{"formula": "Ba2Be2HfO6", "sg": "R-3m", "xc": "r2SCAN", "magnetization M [μB/atom]": 0.00}
{"formula": "Ta2Ni3", "sg": "Immm", "xc": "r2SCAN", "calculated Eg [eV]": 0.00}
{"formula": "CrNiO6Pr2", "sg": "P21/c", "xc": "r²SCAN+U", "V/N [Å^3/atom]": 11.7}
{"formula": "MoO3Pr", "sg": "Pnma", "xc": "r²SCAN+U", "maximum altermagnetic splitting ΔE_max [eV]": 0.16, "mean altermagnetic band splitting [eV]": 0.016, "stabilization energy of the best altermagnetic state over the best non-altermagnetic state [meV per magnetic atom]": 9.6}
{"formula": "Al2Bi3Br9Te3", "sg": "Cm", "xc": "r²SCAN+D4", "calculated direct band gap [eV]": 1.82}
{"formula": "Bi4CoLiO8", "sg": "P-1", "xc": "r²SCAN+U", "calculated density [g/cm³]": 8.82}
{"formula": "AcCsF4", "sg": "R-3m", "xc": "r2SCAN", "electronic contribution to the dielectric constant from r2SCAN": 2.23}
{"formula": "Cl2Eu9N2O6", "sg": "R-3m", "xc": "PBE", "ΔEf [eV atom⁻¹]": -2.34}